monoclinic CrNbS5(20-1) surface (P2_1/m), top layer S, then Cr, 2 S (out of NbS2), S, S, Nb (out of NbS2) and Cr and, on the other side, top layer 2 S (out of NbS2), then Nb (out of NbS2), S, S, S and Cr; r²SCAN+rVV10; surface energy averaged over both terminations: 0.46 J m⁻²; average isotropic surface stress (positive = tensile): 0.5 N/m
tetragonal Ca2MgRh4Ge3(001) surface (P-4m2), top layer half a layer of Ca, then Ge and, on the other side, top layer half a layer of Ca, then Rh; r2SCAN; surface energy averaged over both terminations: 1.33 J m⁻²; average isotropic surface stress (positive = tensile): 1.1 N/m
hexagonal SrAg5(0001) surface (P6/mmm), top layer SrAg2, then 3 Ag and, on the other side, top layer 3 Ag, then SrAg2; r2SCAN; surface energy averaged over both terminations: 0.85 J m⁻²; average isotropic surface stress (positive = tensile): 0.7 N/m
rhombohedral Ba2Nb15O32(10-11) surface (R-3), top layer half a layer of O, then O (out of NbO3), Nb, O (out of NbO2), 2 O (out of 3 O) and Nb and, on the other side, top layer O (out of 3 O), then NbO (out of NbO2), NbO2 (out of NbO3), half a layer of O and Nb; r2SCAN; surface energy averaged over both terminations: 1.30 J m⁻²; average isotropic surface stress (positive = tensile): 0.1 N/m
hexagonal TiNbGaC(10-10) surface (P-6m2), top layer Ga (out of Ti2Ga), then 2 Nb (out of Nb2Ga) and 2 C and, on the other side, top layer Ga (out of Nb2Ga), then 2 Ti (out of Ti2Ga) and 2 C; r2SCAN; surface energy averaged over both terminations: 2.07 J m⁻²; average isotropic surface stress (positive = tensile): 1.7 N/m
cubic Ti7WN8(100) surface (Fm-3m), top layer Ti4N4, then Ti3WN4 and, on the other side, top layer Ti3WN4, then Ti4N4; r2SCAN; surface energy averaged over both terminations: 1.44 J m⁻²; average isotropic surface stress (positive = tensile): 5.0 N/m
orthorhombic Sc2NiCuGa4(001) surface (Amm2), top layer Cu, then 2 Ga and, on the other side, top layer Ni, then 2 Ga; r2SCAN; surface energy averaged over both terminations: 1.39 J m⁻²; average isotropic surface stress (positive = tensile): 1.2 N/m
tetragonal Cu3Si(101) surface (I4/mmm), top layer Si, then Cu and Cu and, on the other side, top layer Cu, then Si, Cu and Cu; r2SCAN; surface energy averaged over both terminations: 1.62 J m⁻²; average isotropic surface stress (positive = tensile): 1.2 N/m
monoclinic Zr4Co3Rh(100) surface (Pm), top layer Zr, then Co and, on the other side, top layer Zr, then Rh; r2SCAN; surface energy averaged over both terminations: 1.84 J m⁻²; average isotropic surface stress (positive = tensile): 2.4 N/m
Fe7Zn (I4/mmm), (101) surface, ending in Zn over Fe and, on the other side, ending in Fe over Fe, Fe, Fe, Fe, Fe and Fe; r2SCAN; surface energy averaged over both terminations: 2.42 J m⁻²; average isotropic surface stress (positive = tensile): 1.8 N/m
monoclinic Cu2ZnSiSe2S2(001) surface (C2), top layer half a layer of Zn, then Se; r2SCAN; surface energy averaged over both terminations: 0.53 J m⁻²; average isotropic surface stress (positive = tensile): 0.0 N/m
C14 Laves phase NbFe2(0001) surface, top layer Nb, then Fe and, on the other side, top layer 3 Fe, then Nb; r2SCAN; surface energy averaged over both terminations: 2.66 J m⁻²; average isotropic surface stress (positive = tensile): 1.4 N/m
Fe3Co4Ge (P4/mmm), (101) surface, ending in FeGe over 2 Co and, on the other side, ending in 2 Co over 2 Fe; r2SCAN; surface energy averaged over both terminations: 2.64 J m⁻²; average isotropic surface stress (positive = tensile): 2.5 N/m
Mn3GaN (Pm-3m), (110) surface, ending in 2 Mn over MnGaN and, on the other side, ending in MnGaN over 2 Mn; r2SCAN; surface energy averaged over both terminations: 1.53 J m⁻²; average isotropic surface stress (positive = tensile): 1.3 N/m
cubic SrCaZnIn(111) surface (F-43m), top layer Sr, then In and, on the other side, top layer Zn, then Ca; r2SCAN; surface energy averaged over both terminations: 0.61 J m⁻²; average isotropic surface stress (positive = tensile): 1.0 N/m
tetragonal LaCoIn5(001) surface (P4/mmm), top layer LaIn, then 2 In and, on the other side, top layer 2 In, then Co; r2SCAN; surface energy averaged over both terminations: 0.80 J m⁻²; average isotropic surface stress (positive = tensile): 1.1 N/m